Q: What does r2SCAN give for the (11-20) surface of In2Ga2As3Sb in R3m (8.5 Å film)?
A: The electron affinity χ is 3.8 eV.

Q: What does rSCAN give for a slab cut parallel to the (110) plane of AlN (aluminum nitride) (approximately 11 Å thick, with Sc on the outermost Al sites)?
A: The electron affinity χ is 1.8 eV.